First-principles data

Within optB88-vdW//r²SCAN+rVV10, the reaction MoO2Cl2 → MoO2Cl* + Cl* at a full inhibitor layer of acetylacetone (enol) (bound by Hacac → C5H7O2* + ½ H2; 3.4 per nm²), less one molecule per cell, on pristine TiN(100) (simulation cell cross-section 1.78 nm²) (remark: not checked against measurements) is found to have a reaction energy from the separated reactants to the adsorbed products of -3.20 eV.
The band of the bend of OH bonded to Si (the 2nd highest in wavenumber of 3 such; one mode per cell) at the reacting site after the step O-H* + Mo(NtBu)2(NMe2)2 → O-Mo(NtBu)2(NMe2)* + HNMe2 on hydroxylated (101) face of α-cristobalite SiO2 with 4.9 OH nm⁻² present as single silanols (supercell cross-section 1.6 nm²) was studied in DFT (PBEsol) (remark: not checked against measurements; the product may have lower forms), where its absolute IR intensity A per cell (E-field perpendicular to the surface) equals 90 km/mol.
The reaction Si-H + CH3OH → Si-OCH3 + H2 of one molecule with one Si-H bond in hydrogenated amorphous silicon carbonitride (a-SiCN:H, 39 at.% H, Si36N22C28H54 cell) (attack at Si bearing 1 H, 2 N and 1 C, leaving H attached to 1 Si, at one 1.49 Å bond selected for a low-energy TS) was studied in r²SCAN+rVV10 (remark: this method missed its lab check on reaction energies; the glass is a bond-switching model), where its reaction energy (relative to the gas-phase molecule and pristine glass, by-product in the gas phase, negative if exothermic) equals -1.13 eV.
Ni on a lattice site (NiSi) in diamond cubic Si (charge -1, spin 1/2, about Cs symmetry, nucleus: Si with 4 Si at 2.35 to 2.40 Å, 3.64 Å from the atom with the most spin, mean of 4 alike) was studied in r²SCAN on HSE06 geometries (remark: not the lowest state that a search found; the ground state is unsure), where its Voronoi atomic spin population ρ equals 0.020 electrons.
the formation of 2 H* from surface-bound H2 on the (111) facet of Rh with 1.3 Cp rings per nm² already adsorbed (cell cross-section 1.57 nm^2) was studied in RPBE//rev-vdW-DF2 (remark: the clean surface's cell may differ in width), where its transition-state energy relative to that on the clean surface, both referenced to the gas phase equals 0.07 eV.
Within HSE06 on r²SCAN+rVV10 geometries, Hf0.5Zr0.5O2 in space group Pca2₁ (No. 29) ((111) film biaxially strained by +1%, one Hf16Zr16O64 SQS, P reversal in 32 f.u., lowest path found, path unconstrained) (remark: not checked against measurements) is found to have a ΔEsw (switching barrier) of 66.3 meV per formula unit.
Within ωB97X-D3(BJ), the gas-phase ligand exchange Al(CH3CH(CH3)O)(CH3)2 + Si2H6 → AlH(CH3CH(CH3)O)(CH3) + CH3SiH2SiH3 is found to have a length of the first reactant's aluminum–carbon bond undergoing reaction of 1.95 Å, an Al-C Mayer BO (reacting bond, reactant 1) of 1.08, a Hirshfeld charge q_Al in reactant 1 of 0.61 e, a length of the silicon–hydrogen bond that reacts in the second reactant of 1.49 Å, a second-reactant Mayer bond order for the Si–H bond that undergoes reaction of 0.95 and a Hirshfeld atomic charge of Si at the reaction center in reactant 2 of 0.2 e.
Within hybrid DFT (HSE06), a vacancy of Mg next to a vacancy of O in MgO (Fm-3m) (charge -1, spin 1/2, about C4v symmetry, nucleus: Mg with 5 O at 2.04 to 2.09 Å, with the most spin) is found to have a ²⁵Mg quadrupolar coupling constant CQ of 4.44 MHz, an electric field gradient asymmetry parameter of 0.00, a Voronoi atomic spin population ρ of 0.177 electrons, a s-projected spin magnetization within the atom's PAW sphere of 0.009 electrons, a l = 1 component of the spin population in the atom's PAW sphere of 0.011 electrons and a d-projected spin magnetization within the atom's PAW sphere of 0.004 electrons.
The reaction Mg(Me2amd)* + Cl* → Mg vacancy + MgCl(Me2amd)(g) (Me2amd = N,N'-dimethylacetamidinate) at a top Mg atom (originally bonded to 5 Cl) on MgCl2(10-14) (1.56 nm^2 surface supercell) was studied in ωB97M-V//r²SCAN+rVV10 (remark: not checked against measurements), where its energy to desorb the etch product equals 3.19 eV.
Within r²SCAN-D4//ωB97X-D3(BJ), the gas-phase DEA reaction CF3CF=CH2 + e⁻ → CF3CFCH + H⁻ (parent molecule: 2,3,3,3-tetrafluoropropene) (remark: not checked against measurements) is found to have a 0 K thermochemical threshold energy of 4.04 eV.
Within r²SCAN on r²SCAN+rVV10 geometries, an F atom (in F5W; bonded to W; one of 4 alike) of the adsorbed product of the step O-H* + WF6 → O-WF5* + HF on hydroxyl-terminated wurtzite ZnO(0001) with bridging OH at a surface density of 5.6 nm⁻² (surface coverage 0.92 nm⁻²) (remark: the slab has an unscreened polarization field; the product may have lower forms) is found to have a ground-state Bader charge of F of -0.64 e and a spread of the F 1s initial-state shifts across like atoms (highest minus lowest) of 0.26 eV.
Cl adsorbed on clean Pt(111), coverage 3.7 nm⁻² (0.80 nm^2 surface supercell) was studied in RPBE//r²SCAN+rVV10 (remark: r2SCAN+rVV10 missed its lab check on level shifts; r2SCAN+rVV10's magnetism here may be an artefact), where its electron work function equals 5.35 eV and its work function change relative to the unmodified surface equals -0.15 eV.
the pre-reaction complex of the gas-phase silylation MoCl4 + SiH2Cl2 → Mo(SiHCl2)Cl3 + HCl (on the triplet surface) was studied in PBE0-D3(BJ)//ωB97X-D3(BJ) (remark: not checked against measurements), where its ΔH_298 with respect to the isolated reactants equals -15.6 kJ/mol.
the aqueous equilibrium [Ta(O2)(OH)4(H2O)]⁻ + H2O2 ⇌ [Ta(O2)2(OH)2(H2O)]⁻ + 2 H2O (ligand, in any protonation state: peroxide) was studied in ωB97M-V/SMD//B3LYP-D4 with no outer waters (remark: not checked against measurements, and ωB97M-V/SMD's mean absolute error on binding constants is 8.1 log units), where its decadic logarithm of Keq at 25 °C equals 5.9 and its standard Gibbs energy of reaction (ΔrG°) at 25 °C equals -33.5 kJ/mol.
gaseous RhMe(CO)4⁻ (doublet, anion of: tetracarbonyl(methyl)rhodium) was studied in ωB97X-D3(BJ) (remark: the ion is at best metastable), where its Hirshfeld partial charge on rhodium equals 0.18 e, its q_Hirshfeld(CH₃) equals -0.28 e, its lowest carbonyl ligand Hirshfeld charge q(CO) equals -0.36 e, its max. signed Hirshfeld charge on one CO ligand equals -0.18 e, its Rh Hirshfeld spin population equals 0.23 and its Hirshfeld spin population on CH₃ equals 0.09.
Within PBEsol on rescaled r²SCAN geometries, a freestanding 0.67 nm thick membrane with (111) surface orientation, made of Ir (Fm-3m) (3 atomic layers thick, top surface covered by an ordered oxygen overlayer at 7.8 atoms nm⁻²) (remark: this method missed its lab check on elements' work functions) is found to have a (Φ_top + Φ_bottom)/2 of 5.84 eV.
one F atom replacing one O atom in amorphous In-Zn oxide (In:Zn atomic ratio 1:1) (O position with first-shell Zn at 1.87, 1.95 Å and In at 2.03 Å in the undefected host, EF at the CB minimum, (1/2)F2 and (1/2)O2 as energy references) was studied in DD-PBE0 (remark: a learned potential made the glass; not checked against measurements; one site in one model), where its defect formation energy, q = +1 equals -1.02 eV and its defect formation energy, q = -1 equals -0.70 eV.
Within DFT (LDA), polar orthorhombic HfO2 (space group 29) with cation-site Ca at 3.12% and compensating O vacancies on 1.56% of the O sublattice ((111) layer under equibiaxial strain of -3%, one Hf31CaO63 special quasi-random cell, domain-wall-free switching with interchange of spacer and polar sublayers) (remark: the same calculation in r2SCAN+rVV10 missed its lab check; real films switch at far lower fields) is found to have an intrinsic coercive field from the maximum slope of the switching path, forward of 10.4 MV/cm and an intrinsic coercive field from max. dE/dP along the path, backward switching of 6.5 MV/cm.
The ligand transfer O* + NbCl5 → O-NbCl4* + Cl*, which hands Cl to a top Hf atom (originally bonded to 5 O) on bare a-HfO2 (1.19 nm^2 surface supercell) was studied in rev-vdW-DF2//r²SCAN+rVV10 (remark: not checked against measurements; one patch of a glass that a learned potential made; the ligand ends on another atom), where its reaction energy from the separated reactants to the product, at the best site found equals -3.31 eV.
Within HSEsol, Zn on the Ga site (ZnGa) in InGaZnO4 (P2/m) (cation-ordered supercell, global-minimum configuration found per charge state) (remark: not checked against measurements) is found to have a relaxation volume at charge -1, Fermi level at the top of the valence band of 1.7 Å^3, a relaxation volume for q = -1, EF at the CBM of -2.0 Å^3, a dE_f/dε_∥ ((001) biaxial strain, tension positive, charge state -1, EF = E_VBM) of -86 meV/% and a rate of change of formation energy with axial tensile strain, stress applied along [100] only, charge -1, electron chemical potential at the valence band maximum of -9 meV/%.
Within ωB97M-V/SMD//B3LYP-D4 with 12 explicit outer waters, the dissociation of aqueous [MoO2(H2O)4]²⁺ into [MoO2(OH)(H2O)3]⁺ and H⁺ (remark: this method missed its lab check; the method's mean absolute error on like measurements is 1.6 log units) is found to have a pKa value at 25 °C of -3.6 and a standard Gibbs energy of reaction (ΔrG°) at 25 °C of -20.3 kJ/mol.
Within ωB97M-V/SMD//B3LYP-D4 with no outer waters, aqueous-phase [Ni(C2HO4)(H2O)5]+ (octahedral, triplet, ligand bound by 1 carboxyl O, protonated at carboxyl O; ligand, in any protonation state: oxalate) is found to have an intrinsic atomic orbital partial charge on nickel of 1.40 e, an intrinsic atomic orbital charge on the oxalate ligand of -0.79 e, a mean IAO fragment charge per aquo ligand of 0.08 e, a highest IAO charge on any H atom of 0.435 e and a spin population at the Ni center of 1.78.
Within DFT (PBEsol), a periodic (001) heterostructure of rutile-structured TiO2 and GeO2 (period of 3 + 3 cation planes, relaxed to zero stress, Amm2 symmetry, axes referred to ideal rutile with a ≤ b) (remark: the same calculation in r2SCAN+rVV10 missed its lab check; the cell is polar, so this may be a frozen ferroelectric's response; undoped rutile TiO2 comes out much too soft) is found to have a soft-mode frequency (E ∥ a) of 112 cm-1, a soft-mode frequency ωs in the b direction of 112 cm-1, a wavenumber of the soft transverse optical phonon polarised along c of 371 cm-1, a Δε_soft/ε_ion along a of 0.32, a proportion of the ionic dielectric response along b arising from the soft phonon of 0.32 and a Δε_soft/ε_ion along c of 0.81.
the transition state of the gas-phase protolysis CoCp(CO)2 + HI → CoI(CO)2 + CpH (along the triplet reaction coordinate) was studied in ωB97X-D3(BJ), where its magnitude of the imaginary wavenumber equals 198 cm-1, its net Hirshfeld charge on the first reactant moiety equals -0.04 e and its total spin population on the atoms of the first reactant equals 1.96.